Computed values

DFT-HSE06 predicts that Al on Hf's site next to Sc on Hf's site in monoclinic HfO2 (P21/c) (charge -1, spin 1/2, about C1 symmetry, nucleus: Al with 6 O at 1.84 to 2.18 Å, part of the defect, 1.87 Å from the atom with the most spin) (remark: this charge is never the stable one) has a ²⁷Al nuclear quadrupole coupling constant (NQCC) of -4.33 MHz, an asymmetry parameter of the electric-field-gradient (EFG) tensor of 0.31, a spin-up minus spin-down electron count in the atom's Voronoi cell of -0.005 electrons, a s-orbital spin population in the atom's PAW sphere of -0.002 electrons, an integrated p spin density inside the atomic PAW sphere of -0.003 electrons and an atomic d spin population ρ_d (PAW sphere) of -0.001 electrons. r2SCAN+rVV10 predicts that the reaction GeH3* → GeH2* + H* (decomposition of an adsorbed fragment; the group's H moves to a surface Si atom that is two bonds from its site) at the two atoms of one dimer (Si-GeH3 and Si-H) on otherwise bare Si(001)-(2×1) with one Ge atom immediately beneath the site (2.36 nm² cell) (remark: not checked against measurements) has a ΔE_rxn of 0.47 eV and a reaction energy for forming the product at the most favorable site found of -1.09 eV. G0W0@ωB97X-D3(BJ)//ωB97X-D3(BJ) predicts that gaseous TeH(NEt2) (name: (diethylamido)hydridotellurium) has an E_B of occupied level 1 (numbered from the HOMO, degenerate levels grouped) of 8.1 eV. PBEsol on HSE06 geometries gives interstitial Re (Re_i) in silicon (charge 0, spin 1/2, about D2 symmetry, nucleus: Si with 4 Si at 2.35 to 2.39 Å and 1 Re at 2.72 Å, 2.72 Å from the atom with the most spin, mean of 2 alike, the higher in axial coupling's size of 2 such) (remark: not a gapped ground state in this method) a spin-up minus spin-down electron count in the atom's Voronoi cell of 0.013 electrons. r2SCAN+rVV10 gives a (001)-oriented polar orthorhombic Hf0.5Zr0.5O2 film (space group Pca2_1) between two short-circuited RuAl(110) electrodes (8 cation planes thick, ordered alloy, CsCl-type RuAl strained to fit the film, abrupt single-domain model, polarization counted from cubic fluorite, with 1/2 O added for each outermost cation at its top interface, polarized away from the top interface) (remark: the same calculation in HSE06 missed its lab check) an electron Schottky barrier height with polarization pointing away from the interface of 1.66 eV, an n-type Schottky barrier with polarisation pointing towards the interface of 1.69 eV, a φ_Bp at the interface where P points from the electrode into the film of 2.96 eV and a hole barrier Φ_h at the interface with positive bound polarization charge of 2.93 eV. r2SCAN+rVV10 gives a slab model of the orthorhombic Pca21 HfO2 (111) surface (free-standing, 6 cation layers) (polar axis c, 1×2 cell, with 2 × (OH⁻ added on the positive face and H⁺ added on the negative face), doped with 2 Y for Hf and 1 O vacancy per 90 Å² cell, dopants in the outermost cation layer at the polarization's negative face) (remark: not checked against measurements) an average effective coordination number of Y of 6.65, an average bond length around yttrium of 2.321 Å, an avg. Y partial charge (Bader) of 2.27 e, an Y–Y NN distance of 6.24 Å, a shortest Y–vacancy distance d(Y–V_O) of 4.25 Å and a mean bond-vector change far from the dopant atoms of 0.00 Å. r2SCAN+rVV10 predicts that fluorinated MgO(111) (13.1 nm⁻² bridging F) after adsorption of 8.7 nm⁻² HF (0.92 nm² cell) (remark: a rebuilt layer, which a real surface needn't reach) has a mean Bader charge of lifted surface Mg bonded to 1 F from the added atoms, before modification of 1.76 e, a final mean Bader charge on lifted surface Mg with 1 bonds to added F of 1.78 e, a mean length of the intact back bonds to F, O before the modification (lifted surface Mg bonded to 1 F of the added atoms) of 2.009 Å and a mean length of the intact back bonds to F, O after the modification (lifted surface Mg bonded to 1 F of the added atoms) of 2.027 Å. ωB97M-V/SMD//B3LYP-D4 gives HF2⁻ attack on Si(SiH3)3–Cl (molecular model of silicon after a halogen etch) in water with rupture of the Si–Cl bond (no further explicit waters, etchant at 1 mol/L, associative path) (remark: this method missed its lab check; no saddle was found, so a constrained structure stands in for it; with so few waters the separated reactants lie too high, so the etchant seems too reactive) an E_el(TS1) − E_el(separated reactants) for Si–F bond formation with H transfer of -23.6 kJ/mol and a ΔE(TS2, Si–Cl cleavage) relative to separated reactants of -70.5 kJ/mol. r2SCAN + T-matrix and Boltzmann transport predicts that H substituting for Sb (HSb) in aluminum antimonide (neutral, H relaxed off the site, like an interstitial beside a vacancy, 1e20 defects/cm³, 300 K, relaxation-time approximation) (remark: this method missed its lab check; rough, as an atom is too loosely held to be harmonic) has a phonon frequency f_50 at 50% of the accumulated κ_ph of 0.88 THz and a phonon MFP Λ at κ_cum/κ_L = 50% of 150 nm. ωB97X-D3(BJ) gives gaseous S(OEt)2⁻ (doublet, anion of: diethoxosulfur) a distance between the central S atom and a coordinating O atom of 1.858 Å and a bond angle ∠(O–S–O) of 160 °. RPBE on rescaled r2SCAN geometries predicts that one additional N atom incorporated in an amorphous Al60Ti40 matrix (in one cell, at the highest saddle of the easiest endless path, with nearby atoms Al 1.86, Al 1.92, Ti 1.97, Ti 2.00, Ti 2.49 Å away, without zero-point energy) (remark: not checked against measurements; for H in metallic glasses such barriers are mostly above the measured ones; a learned potential made the glass) has a permeability activation energy E_Φ per atom referenced to N2(g) of -0.48 eV and an activation energy for diffusion Q_d of 1.89 eV. r2SCAN on r2SCAN+rVV10 geometries predicts that an O atom (in C3CoO3; bonded to C, and to Ti of the surface; O-C 1.23 Å, O-surface Ti 2.11 Å) of reacted Co(CO)3(NO) (split into C3CoO3 (on Si and Ti), N (on Si and Ti) and O (on Si and Ti)) on bare C54-TiSi2(001) (coverage 0.64 per nm²) (remark: the thin slab distorts; the surface is metastable, as it has a lower form; other products may be lower) has a net Bader charge of the oxygen atom in the ground state of -1.19 e, a q_Bader(O) with the core hole (hole charge included) of -0.78 e and an adsorbate's uptake of Bader electrons in response to core ionisation (overstates the charge transfer) of 0.87. HSE06 on r2SCAN geometries predicts that an O atom (bonded to 3 Ga at 1.84 to 1.96 Å) (the lower in coupling of 2 such) in amorphous Ga2O3 (a-Ga2O3) (defect-free, quenched sample 6) (remark: such values missed their lab check; a learned potential made the glass) has a ¹⁷O quadrupole coupling constant (C_Q) of 5.97 MHz. rev-vdW-DF2 gives an ordered monolayer of the carboxylic acid C12H25NO2 (R-COOH → RCOO* + H*, R = 11-aminoundecyl, H* on a surface anion) on clean monoclinic WO3(001) (3.69 molecules per nm², 2 per cell) (remark: protons moved, so the layer isn't quite the equation's product) a number of tail bonds in the gauche conformation of 0 per cell, a mean count of surface attachment bonds of 1 per molecule and an avg. bond length, adsorbate O to substrate W of 2.24 Å. r2SCAN+rVV10 gives the band of the antisymmetric C-H stretch of CH3 bonded to N (the highest in wavenumber of 3 such; 3 modes per cell) at the reacting site after the step Hf-O-H* + SiH(NMe2)3 → Hf-O-SiH(NMe2)2* + HNMe2 (earlier: HfCl4 binds at O-H and loses Cl as HCl, then H2O replaces the grafted group's Cl with OH, releasing HCl (three times)) on Q³ α-cristobalite SiO2(101) surface (4.9 SiOH nm⁻²) (1.6 nm² cell) (remark: not checked against measurements; the product may have lower forms) an IR intensity per cell with the field normal to the surface of 4.5 km/mol. HISS predicts that a complex of N substituting for C and O substituting for C (NC–OC) in 4H-silicon carbide (on the hexagonal site of C and the hexagonal site of C, net spin 0 μB at charge +3 and 1 μB at charge +2) (remark: the pair isn't bound at some charges; such values missed their lab check) has a structural relaxation energy of the q = +3 state from the atomic positions of the q = +2 state of 1.28 eV and a structural relaxation energy of the q = +2 state from the atomic positions of the q = +3 state of 0.60 eV. r2SCAN+rVV10 predicts that the band of the antisymmetric Pt-C stretch of CH bonded to two C and Pt (mixed with the skeletal bend at CH bonded to two C and Pt; one mode per cell) at the reacting site after the step Pt(MeCp)Me3 → C9H15Pt* + H* (Pt(MeCp)Me3 dissociates at a C-H bond of the ring's methyl) on Ir(111), with a quarter layer of O in fcc hollows (2×2) (1.0 nm² cell) (remark: not checked against measurements; the product may have lower forms) has an IR intensity per cell with the field normal to the surface of 0.0 km/mol. DFT-r2SCAN predicts that an O atom (neighbours Zn at 1.92 Å (which has 4 O), Zn at 2.04 Å (4 O), Ga at 2.08 Å (4 O), In at 2.12 Å (5 O); 2.49 Å from the defect) at an O vacancy (charge 0; the missing O was bonded to 2 Ga and 2 Zn; nearest metals Ga at 1.5 Å, Ga at 1.6 Å, Zn at 2.5 Å, Zn at 2.8 Å and Zn at 3.3 Å) in amorphous 1:1:4 indium-gallium-zinc oxide (remark: not checked against measurements; a learned potential made the glass; includes a lasting rearrangement of the glass; with the core hole its sign may differ) has an initial-state oxygen 1s core-electron binding energy minus its mean value in the film without defects of 0.28 eV and an initial-state O 1s core-level shift (CLS) from the same atom's binding energy in the pristine structure of 0.35 eV. RPBE//rev-vdW-DF2 gives SiHCl3 on a NiSi(010) surface terminated by both Ni and Si atoms (indexed with b < a < c) (remark: the same calculation in rev-vdW-DF2 missed its lab check; some starts fell apart, so it may be short-lived) an E_ad (negative = bound) of 0.14 eV and an E_form (ref. HCl(g), SiH4(g), H2(g)) of -2.00 eV. r2SCAN+rVV10//rev-vdW-DF2 predicts that the decomposition of HCl* to Cl* and H* on the (110) surface of Al3Ti, Al-terminated and precovered with 11.4 Cl per nm² (1.4 nm² cell) (remark: the same calculation in rev-vdW-DF2 missed its lab check on clean surfaces' barriers; the surface itself rearranges; the layer rearranges into a lower form than its reference; an adsorbed state may be short-lived; the layer has a lower arrangement that the search missed; counts from the reactant's rearranged layer; the top may be too high, as its layer is in a higher form than the reactant's; may include a further rebuilding of the surface) has an activation barrier relative to the adsorbed reactant of 0.60 eV and an E_a,rev (from separately adsorbed products) of 1.45 eV. PBEsol on r2SCAN+rVV10 geometries gives a wurtzite Al0.86B0.14N(0001) capacitor with shorted WSi2(110) electrodes (8 cation planes thick, ordered alloy with zigzag chains of the rarer cation, tetragonal WSi2 strained to fit the film, single domain) (remark: not checked against measurements; an interface reacted) an internal electric field along the film normal (positive along the polarization) of -2.7 MV/cm. r2SCAN+rVV10//rev-vdW-DF2 gives solid Fe(C5H4SiMe3)2 (C5H4SiMe3 has SMILES C[Si](C)(C)c1cc[cH-]c1) (molecular crystal, space group P21/c, 2 formula units per primitive cell) (remark: the same calculation in rev-vdW-DF2 missed its lab check on differences between like compounds; melting and decomposition are ignored) a log10(p_vap/Pa) at 25 °C of -2.0, a log10(p_vap/Pa) at 50 °C of -0.5, a log10(p_vap/Pa) at 100 °C of 2.0, a log10(p_vap/Pa) at 150 °C of 3.8 and a sublimation temperature T_sub at a vapour pressure of 1 mmHg of 377 K. DD-r2SCAN gives a complex of Cd substituting for Ga and Cd substituting for Ga (CdGa–CdGa) in gallium nitride (net spin 1 μB at charge -1 and 0 μB at charge -2) (remark: the pair isn't bound at some charges; such values missed their lab check) an emission FWHM at 0 K for electron capture in charge state -1 of 0.38 eV and a FWHM at 0 K of the luminescence from hole capture by a centre of charge -2 of 0.34 eV. PBEsol ΔSCF on HSE06 geometries predicts that a Hf atom (bonded to 7 O at 1.96 to 2.40 Å; 0.3 Å into the amorphous SiO2 from the SiO2/HfO2 interface nearest the channel's lower face) in a stack of HfO2 with an interfacial layer of SiO2 on Si0.5Ge0.5(001) strained to match silicon (remark: atoms' shifts narrowly missed their lab check; one small model of the interface; the alloy is an ordered stand-in; a final state kept from drawing electrons into an empty level; the frozen core made Hf's shifts 21% too large in test molecules; includes this model's interface dipole) has a Hf 4f BE shift (reference: mean peak position inside the amorphous HfO2 film) of 0.05 eV, an initial-state (IS) term of the Hf 4f core-level shift (CLS) with the mean line inside the amorphous HfO2 taken as zero of -0.12 eV and a final-state contribution to the Hf 4f core-level shift relative to the mean line inside the amorphous HfO2 of 0.17 eV. optB88-vdW//rev-vdW-DF2 predicts that adsorbed CHCHCCHCHCO on Rh(100) (remark: the same calculation in rev-vdW-DF2 missed its lab check) has an E_form (ref. CH4(g), H2O(g), H2(g)) of 5.08 eV. DFT-HSE06 predicts that an interstitial H atom near the interface of Si3N4 with GaN(1-100) (2.2 Å into the GaN from interface 2, bonded to 1 N at charge +1, bonded to 3 Ga at charge -1) (remark: one site in one model; its rebonding leaves an atom further out short of a bond; the defect moves or rebonds away from this site; the H stays a proton, with its electrons on the stack's own atoms; this method missed its lab check) has an effective correlation energy U (negative for negative-U behavior), charge state 0 of -0.47 eV. LAK on r2SCAN geometries predicts that a Ga atom (bonded to 4 O; 3.03 Å from the defect) at interstitial H (charge -1; as a hydroxyl; nearest metals Ga at 2.5 Å, Ga at 2.6 Å, Ga at 2.8 Å, Ga at 3.0 Å and Ga at 3.2 Å) in amorphous oxide of In and Ga in the atomic ratio 1:5 (remark: such values missed their lab check; a learned potential made the glass; metals trap two of the electrons, and in HSE06 such forms are almost never as stable as charge +1; includes a lasting rearrangement of the glass) has a ⁷¹Ga C_Q of -7.9 MHz. DFT-r2SCAN gives Cr-doped layered hexagonal GaN (8.33% of cation sites, layers held flat) (stress-free, one quasi-random Ga44Cr4N48 cell) (remark: not checked against measurements) a lattice constant a of 3.324 Å and a cell parameter c of 4.662 Å. DFT-HSE06 predicts that a complex of La substituting for Zr and Si substituting for Zr (LaZr–SiZr) in monoclinic zirconia (charge 0, spin 1/2, about C1 symmetry, nucleus: O with 1 O at 2.13 Å and 3 Zr at 2.19 to 2.27 Å, with the most spin) (remark: a lower, rearranged state exists) has a principal component of A(¹⁷O) with the smallest absolute value of 46.1 MHz, a ¹⁷O A-tensor eigenvalue of intermediate magnitude of 47.7 MHz, a ¹⁷O A-tensor eigenvalue of largest magnitude of -286 MHz and a core-polarisation term of the isotropic ¹⁷O HFCC of 95.6 MHz. PBEsol ΔSCF on r2SCAN+rVV10 geometries gives a C atom (in C6H16HfN2; bonded to 3 H and N; one of 2 alike) of the adsorbed product of the step O-H* + O-Hf(NEtMe)3* → (O)2Hf(NEtMe)2* + HNEtMe (earlier: Hf(NEtMe)4 binds at O-H and loses NEtMe as HNEtMe) on hydroxylated α-Al2O3(0001), with 15.3 bridging OH per nm² (coverage 0.73 per nm²) (remark: not checked against measurements; the product may have lower forms) a core-level C 1s binding-energy shift relative to C bonded to 3 H and N in gaseous Hf(NEtMe)4, a mean over 4 such atoms of -1.14 eV. RPBE gives migration of the complex of substitutional Cr and a vacancy on Al sites along the Σ3 (111) symmetric tilt grain boundary about [1-10] in CsCl-structured IrAl (remark: not checked against measurements) a defect segregation energy, E_seg, from the IrAl bulk to the boundary (negative for attraction) of 1.36 eV. optB88-vdW//rev-vdW-DF2 predicts that the reaction Si3H8* → SiH3SiH2* + SiH3* on the Co/Si termination of CoSi(100) precovered by iPr-amd at 1.3 per nm² (1.56 nm² cell, iPr-amd: N,N'-diisopropylacetamidinate) (remark: the same calculation in rev-vdW-DF2 missed its lab check on clean surfaces' barriers) has an E_a,rev (from separately adsorbed products) of 1.10 eV and an apparent activation energy relative to the gas-phase reactant of -2.57 eV.